Within r2SCAN+D3(BJ), 1T-VSe2 in P-3m1 (at 1 GPa) is found to have an electronic DOS in a window of about ±0.2 eV centered on the Fermi energy of 0.519 states/eV per atom, an average electron speed at the Fermi level of 1.796 10⁵ m/s, a DOS spin polarization near E$_{F}$ of 82.36 % and a maximum local spin moment of 1.308 μ_B.
Ga$_{2}$Al$_{4}$N$_{3}$As$_{3}$ in Cm, No. 8 was studied in GGA-PBEsol, where its electronic DOS in a window of about ±0.4 eV centered on the Fermi energy equals 0.123 states/eV per atom.
Within DFT-LDA, LaMnTiGe2 in I-4m2 is found to have a compression modulus of 110 GPa.
Within LAK, Ba$_{2}$SnTeS$_{6}$ in Pmn2$_{1}$, No. 31 is found to have a m$_{h}$* (harmonic average over directions) of 0.953 mₑ.
Within HSE, TiNi$_{2}$Ga in P4/mmm, No. 123 is found to have a wavenumber of the lowest-lying optical phonon at the Brillouin zone centre (negative if imaginary) of 139.1 1/cm.
Within GGA-PBEsol, GdSbO$_{4}$ in I4$_{1}$/a, No. 88 (remark: doubtful) is found to have a m$_{h}$* (harmonic average over directions) of 3.331 mₑ.
Within GGA-PBEsol, Sr$_{8}$Ir$_{4}$CoPd$_{3}$ in R3m, No. 160 is found to have an atomic volume of 31.7 Å³ per atom.
Within TM, LuBiAl2O6 in P4/mmm is found to have a computed E$_{g}$ (direct) of 3.176 eV.
GeSi$_{7}$ in R$\bar{3}$m, No. 166 was studied in GGA-PBEsol, where its computed E$_{g}$ (direct) equals 1.067 eV.
Pt$_{5}$Ni in P4/mmm, No. 123 (ferromagnetic configuration) was studied in DFT-LDA, where its electronic DOS in a window of about ±0.4 eV centered on the Fermi energy equals 1.579 states/eV per atom, its DOS spin polarization near E$_{F}$ equals -5.89 % and its maximum local spin moment equals 0.332 μ_B.
CuAuLi$_{8}$ in I4$_{1}$/a, No. 88 ((001) plane strained biaxially by +0.5%) was studied in HSE, where its computed band gap E$_{g}$ equals 0.00 eV.
Within MACE-MPA-0+D3(BJ) (machine-learned potential), SnSiO$_{4}$ in P312, No. 149 (ordered P312 structure with 12% unlike-atom pairs) is found to have a heat of formation of -2.19 eV atom⁻¹.